DFT results

MgZr4InC2 (P-6m2)
functional: PET-MAD-S 1.6 (machine-learned potential)
remark: doubtful: the cell is unstable against strain in DFT
elastic constant C44: 37.26 GPa
Poisson's ratio νH in the Hill approximation: 0.243
longitudinal wave velocity of the polycrystalline aggregate: 5.250 km/s
transverse acoustic velocity vT in polycrystalline form: 3.058 km/s
θD^el: 379.7 K

Pt4Pd6LiAg (I4/mmm)
functional: MACE-MPA-0 (machine-learned potential)
elastic constant C44: 68.96 GPa
Poisson's ratio νH in the Hill approximation: 0.345
longitudinal wave velocity of the polycrystalline aggregate: 4.018 km/s
transverse acoustic velocity vT in polycrystalline form: 1.955 km/s
θD^el: 262.2 K

Zn2SnSe4 (I-4)
functional: MACE-MPA-0 (machine-learned potential)
elastic constant C44: 26.65 GPa
Poisson's ratio νH in the Hill approximation: 0.259
longitudinal wave velocity of the polycrystalline aggregate: 3.466 km/s
transverse acoustic velocity vT in polycrystalline form: 1.978 km/s
θD^el: 218.7 K

ZrTiCl6 (Fm-3m)
functional: DFT (PBEsol)
remark: not the ground state
elastic constant C44: 14.61 GPa
maximum zone-centre vibrational frequency of the computational cell: 335.7 cm⁻¹
largest single-site spin moment (m_max): 1.009 Bohr magnetons
Poisson's ratio νH in the Hill approximation: 0.241
longitudinal wave velocity of the polycrystalline aggregate: 5.436 km/s
transverse acoustic velocity vT in polycrystalline form: 3.176 km/s